## ordered La2Te1.5S1.5 in Pmc21
r2SCAN+rVV10 results
formation energy from the elements: -2.2 eV atom⁻¹

## Mo3Li2S4 in P1
DFT (r2SCAN) results
formation energy from the elements: -1.1 eV atom⁻¹

## Ga11MnBi12O48 in Cmmm
hybrid DFT (HSE06) results
formation energy from the elements: -1.2 eV atom⁻¹

## AlHo2Ge2 in Immm
DFT (r2SCAN) results
formation energy from the elements: -0.8 eV atom⁻¹

## LiAg2GaAl2O6 in R-3m
DFT (r2SCAN) results
formation energy from the elements: -2.2 eV atom⁻¹

## Al4Cu9Ba in I4/mcm
DFT (r2SCAN) results
formation energy from the elements: -0.2 eV atom⁻¹

## Ta6Ru6AsTe23 in Cm
DFT (r2SCAN) results
formation energy from the elements: -0.4 eV atom⁻¹

## MoYLu3La2Sb2 in Pmm2
DFT (r2SCAN) results
formation energy from the elements: -0.5 eV atom⁻¹